Simulation summary

Crystal & Symmetry & Case & Functional & Remark & Work function [eV] \\
\hline
(11-20) SnRh2Mg4Ge surface & #187 & slab thickness = 4.4 Å & DFT (PBEsol) & - & 3.93 \\
(100) Mn2CrSrF8 surface & #65 & slab thickness = 3.5 Å & AM05 & not the ground state & 3.99 \\